Simulation summary

hydroxylated MgO(111), with 13.1 bridging OH per nm², F atom (bonded to C; accepting an H bond from O; one of 2 alike) of intact adsorbed CF2, coverage 1.09 per nm² by r2SCAN ΔSCF on r2SCAN+rVV10 geometries (remark: its lab check passed, but had no case like this; at best metastable, as a reacted form is lower) -> F 1s binding energy (referenced to the vacuum level of the adsorbate-free surface, calibrated to one measured line) 688.91 eV
F/AlN(0001) at θ = 0.75 F per surface Al, surface F atom (bonded to Al; 0.2 Å below the adsorbate-free surface's top heavy atom; one of 3 alike) beside intact adsorbed H2O, 1.00 nm⁻² coverage by PBEsol ΔSCF on r2SCAN+rVV10 geometries (remark: its lab check passed, but had no case like this; the slab has an unscreened polarization field; the slab's own field lowers the top's lines by roughly 0.55 eV against the substrate's; a bond of the surface opens) -> F 1s binding energy (referenced to the vacuum level of the adsorbate-free surface, calibrated to one measured line) 690.79 eV
unfunctionalized (0001) face of hexagonal La₂O₃, F atom (in C4F3; bonded to C; F-C 1.33 Å) of reacted hexafluorobutadiene (split into 3 × F (on La) and C4F3 (on La and O)), 0.83 nm⁻² coverage by r2SCAN ΔSCF on r2SCAN+rVV10 geometries (remark: its lab check passed, but had no case like this; other products may be lower; a little less sure, as it converged slowly) -> F 1s binding energy (referenced to the vacuum level of the adsorbate-free surface, calibrated to one measured line) 692.68 eV
bare amorphous HfO2, F atom (bonded to Hf of the surface) of reacted HF (split into F (on Hf) and H (on O)), coverage 0.84 per nm² by r2SCAN ΔSCF on r2SCAN+rVV10 geometries (remark: its lab check passed, but had no case like this; one small patch, and a learned potential made the glass; other products may be lower) -> F 1s binding energy (referenced to the vacuum level of the adsorbate-free surface, calibrated to one measured line) 689.63 eV
hydroxylated α-Al₂O₃(11̄02) (4.1 terminal OH/nm², 4.1 bridging OH/nm²), F atom (bonded to Al of the surface; accepting 2 H bonds from O) of reacted HF (split into F (on Al) and H (on O)), 0.82 nm⁻² coverage by PBEsol ΔSCF on r2SCAN+rVV10 geometries (remark: its lab check passed, but had no case like this; other products may be lower) -> F 1s binding energy (referenced to the vacuum level of the adsorbate-free surface, calibrated to one measured line) 689.87 eV
bare wurtzite ZnO(10-10), F atom (bonded to 2 Zn of the surface) of reacted NF3 (split into FN (on O) and 2 × F (on Zn)), coverage 0.75 per nm² by HSE06 ΔSCF on r2SCAN+rVV10 geometries (remark: its lab check passed, but had no case like this; other products may be lower) -> F 1s binding energy (referenced to the vacuum level of the adsorbate-free surface, calibrated to one measured line) 688.88 eV
clean Mo(110), F atom (bonded to Ta, and to 2 Mo of the surface) of intact adsorbed TaF5, 0.89 nm⁻² coverage by PBEsol ΔSCF on r2SCAN+rVV10 geometries (remark: its lab check passed, but had no case like this; partly dissociated, with a bond stretched by over 18%) -> F 1s BE (vs. E_F, one-point calibration to experiment) 684.52 eV